DFT results

crystal	space group	case	functional	remark	result
sinnerite (Cu6As4S9)	-	F_{S} center, Wyck. 1a, frac. coords. 0.25 0.49 1.01	r2SCAN with HSE06 band edges	further charges may be stable	no-phonon line energy for electron trapping by the defect in charge state 0 0.80 eV; reorganization energy for electron capture by the q = 0 defect 0.86 eV
InGa3O6	P-1	-	DFT (r2SCAN)	-	formation energy per atom -2.02 eV per atom
Rb5LiO2Te	P4/mmm	V_{Rb} center, Wyck. 1a, frac. coords. 0 0 0	r2SCAN+rVV10 with HSE06 band edges	further charges may be stable	unpaired electron number in the q = 0 state 1; unpaired electron number in the q = -1 state 0.00
LiPrO2	P21/c	V_{Li} center	r2SCAN with HSE06 band edges	further charges may be stable; 4f levels left out	E(0/1-) - E_VBM 0.77 eV; E_CBM - E(0/1-) 4.19 eV